compound & space group & case & functional & remark & result \\
\hline
ZrSnSe$_4$ & Pmn2$_1$, orthorhombic & - & HSE06+D3(BJ) & doubtful: it includes the strain energy of another functional's geometry & energy of formation -0.91 eV/atom \\
SnMoSe$_3$Te & Pm, monoclinic & two-dimensional (2D) nanosheet, 2L & MVS & - & density of states within about 0.2 eV of the Fermi level 0.403 states/eV per atom \\
titanium(II) selenide (TiSe) & P$\bar{6}$m2, hexagonal & (11$\bar{2}$0) surface plane, film thickness 10.1 Å & HISS & - & work function 3.67 eV \\
Hf$_2$Zr$_2$VN$_5$(100) & C2/m, monoclinic & film thickness 13.7 Å & HSE06 hybrid DFT & - & calculated band gap 0.00 eV \\